Calculated properties

With DLPNO-CCSD(T)/CBS//B3LYP-D4 plus ωB97M-V/SMD solvation, we obtain for the splitting of the Si-H bond of the SiGe model compound SiH(GeH3)F-H by the F⁻ anion in water (3 further explicit waters, etchant at 1 mol/L, associative path) (remark: this method missed its lab check; no saddle was found, so a constrained structure stands in for it; in ωB97M-V/SMD it lies below a neighboring minimum, so is no barrier from that side) a G_rel of the 1st TS (forming Si–F bond, 25 °C, zero at separated reactants) of 33.3 kJ mol⁻¹.
Calculations on the gas-phase reaction ZrCl4 → ZrCl3 + Cl with ωB97M(2)//PBE0-D3(BJ) (remark: not checked against measurements) yield a heat of reaction, ΔH, at 298 K of 473.0 kJ mol⁻¹.